Crystal & Symmetry & Case & Theory & Result \\
\hline
Cu2ZnGaSi2P3S3 & P2 & - & HSE06 with spin-orbit coupling where it matters, at 300 K & electron density-of-states effective mass (HSE06) 0.49 mₑ \\
ScSbSe$_{3}$ & I4/m, No. 87 & carriers: electrons & HSE06 with spin-orbit coupling where it matters, at 300 K & electron density-of-states effective mass (HSE06) 1.63 mₑ \\
barium magnesium cadmium arsenide Ba$_{3}$Mg$_{4}$Cd$_{2}$As$_{6}$ & I4/mmm, No. 139 & carriers: both & HSE06 with spin-orbit coupling where it matters, at 300 K & electron density-of-states effective mass (HSE06) 0.52 mₑ; density of states effective mass of holes calculated with the HSE06 hybrid functional 2.03 mₑ \\
alpha-stannous sulfide & - & - & DFT-HSE06 & electron density-of-states effective mass (HSE06) 0.42 mₑ; N$_{v}$*K* (electrons, HSE06) 2.2; m$_{e}$* (HSE06, lightest direction) 0.18 mₑ; m$_{e}$* (HSE06, heaviest direction) 0.49 mₑ; smallest HSE06-calculated vertical energy difference between the electron band and the next band near the CB edge 0.79 eV; assured electron complexity factor (HSE06) 2.2 \\
ordered MgSe$_{0.5}$S$_{0.5}$ & R-3m, No. 166 & - & HSE06 with spin-orbit coupling where it matters, at 300 K & electron density-of-states effective mass (HSE06) 1.32 mₑ \\
CaTe (calcium monotelluride) & P6$_{3}$/mmc, No. 194 & - & HSE06 with spin-orbit coupling where it matters, at 300 K & electron density-of-states effective mass (HSE06) 1.11 mₑ \\
BeGaAsTe & R3m, No. 160 & - & HSE06 with spin-orbit coupling where it matters, at 300 K & electron density-of-states effective mass (HSE06) 0.12 mₑ \\
CaYZnGaAs2O2 & R3m & - & HSE06 with spin-orbit coupling where it matters, at 300 K & electron density-of-states effective mass (HSE06) 0.48 mₑ \\